Computed values

| compound | symmetry | case | method | remark | result |
|---|---|---|---|---|---|
| AlF3 on Al-terminated RuAl(100) | - | - | RPBE//rev-vdW-DF2 | the same calculation in rev-vdW-DF2 missed its lab check on binding energies | ΔG of adsorption at 200 °C and a pressure of 10 Pa, harmonic adsorbate model -0.82 eV; ΔG of adsorption at 300 °C and a pressure of 10 Pa, harmonic adsorbate model -0.56 eV; ΔG of adsorption at 400 °C and a pressure of 10 Pa, harmonic adsorbate model -0.30 eV |
| gaseous SbH2(NMe2) | - | name: (dimethylamido)dihydridoantimony | ωB97M-V//ωB97X-D3(BJ) | not checked against measurements | vertical ionization energy 8.29 eV; AIE 7.59 eV |
| cleavage of the As(SH)–SH bond in gas-phase As(SH)2 | - | - | ωB97M-V//ωB97X-D3(BJ) | not checked against measurements | energy required to break the bond at T = 0 K 2.53 eV |
| HfZrO4 | P-1 | interstitial Fe, an ordered alloy | r2SCAN with HSE06 band edges | a lower state may be missing; a further charge may be stable | maximum stable charge state 4 e |
| rutile tin dioxide | P4_2/mnm | Cu interstitial migration, path: the lowest for long-range travel along one line, charge +1 | DFT-PBEsol | not checked against measurements | diffusion barrier 0.11 eV; migration volume (positive if pressure raises the barrier) -1.9 Å³; biaxial strain sensitivity of the activation energy for migration, (001) plane, tension positive 32 meV/%; strain coefficient of the migration energy under uniaxial tension along [100] 6 meV/% |
| one Cl2 molecule on free-standing graphene with a six-atom hole (one ring) whose 6 rim atoms are replaced by O | - | - | RPBE-D3(0) on r2SCAN+rVV10 geometries | r2SCAN+rVV10 missed its lab check on the few such cases measured; some fragments have no bond to the sheet; one such state, which may not be the lowest | energy relative to the free gas (dissociated) 0.25 eV |
| CoCp2 adsorbed on bare Si0.5Ge0.5(100), with buckled dimers (p(2×2)) | - | molecular adsorbate, areal density 0.82 nm⁻² | HSE06-D3//r2SCAN+rVV10 | the same calculation in r2SCAN+rVV10 missed its lab check; partly dissociated, with a bond stretched by over 18%; one random arrangement of the alloy | E_slab+ads − E_slab − E_ads,free -1.87 eV |
| SiHN(C(CH3)(NCH3))(CH3) on Ni/Si-terminated NiSi(111) | - | - | optB88-vdW//rev-vdW-DF2 | the same calculation in rev-vdW-DF2 missed its lab check; the surface itself rearranges | E_f (vs. CH4(g), NH3(g), SiH4(g), H2(g)) 2.08 eV |
| Ti-doped t-Hf0.5Zr0.5O2 (P42/nmc, 6.25% Ti on cation sites) | - | -2% biaxial strain relative to the polar phase's (001) plane, lowest-energy orientation for this phase, one Hf15Zr15Ti2O64 SQS cell | DFT (r2SCAN) | the same calculation in r2SCAN+rVV10 missed its lab check; the tetragonal cell has distorted in this method | energy difference from the polar Pca2_1 film, E − E_film(Pca2_1) 40.4 meV per formula unit |
| gas-phase DEA reaction H2NO + e⁻ → NH2⁻ + O | - | - | CCSD(T)//ωB97X-D3(BJ) | not checked against measurements | thermochemical threshold at 0 K 2.97 eV |
| substitutional La on the Ti site in the TiN(001)/m-HfO2(010)/TiN(001) metal–insulator–metal stack | - | 1.0 Å from the outermost electrode layer at interface 1, site with 5 N + 1 O nearest neighbours, areal density 9.4×10¹³ cm⁻² | LAK | one site in one model | Bader partial charge of La 1.98 e |
| gas-phase reaction YCl3(CO) → YCl3 + CO | - | - | a collision-limit estimate on PBE0-D3(BJ) | not checked against measurements | log10 of the upper limit to the high-pressure-limit rate constant (s⁻¹) at 200 °C 10.1; log10 of the upper limit to the high-pressure-limit rate constant (s⁻¹) at 300 °C 11.2; log10 of the upper limit to the high-pressure-limit rate constant (s⁻¹) at 400 °C 12.0 |
| Zn-precovered Mo(110) (14.3 Zn per nm²) with adsorbed MoF6 | - | 1.12 nm² surface supercell | r2SCAN+rVV10//rev-vdW-DF2 | the same calculation in rev-vdW-DF2 missed its lab check on clean surfaces | chemisorption or physisorption energy (negative if bound) -2.36 eV; adsorption energy difference from the bare surface (positive if weaker) 1.01 eV |
| α-cristobalite SiO2(101) with single silanols (one OH per surface Si) at 4.9 per nm² | - | reaction O-SiMe2(NMe2)* + H2O2 → O-SiMe(NMe2)(OMe)* + H2O (oxidant's insertion; following O-H* + SiMe2(NMe2)2 → O-SiMe2(NMe2)* + HNMe2; the grafted Si is bonded to one O of the surface), surface cell area 1.63 nm² | RPBE//r2SCAN+rVV10 | not checked against measurements; a structure isn't fully relaxed | forward reaction barrier from the adsorbed state 1.76 eV; ΔE‡ measured from the infinitely separated reactants 1.58 eV; reverse activation energy from the adsorbed products 5.17 eV |
| Si2N2O | Cmc21 | Zn on Si's site, charge -2, atom: N with 2 Si at 1.65 Å and 1 Zn at 1.95 Å, 2.0 Å from the defect | PBEsol ΔSCF on r2SCAN geometries | such values missed their lab check | ΔEB(N 1s) relative to the perfect crystal -2.70 eV |
| loss of one H atom from adsorbed 2,4-pentanedionate to give CH3C(O)CHC(CH2)O(a) and H(a) on Rh(111) | - | acac: acetylacetonate | rev-vdW-DF2 | - | d(C–H) at the transition state for the bond being cleaved 1.42 Å; absolute value of the transition-state imaginary frequency, frozen slab 730 1/cm; q_ads(TS), net Bader charge -0.60 e; zero-point vibrational energy correction to the forward reaction barrier -0.14 eV |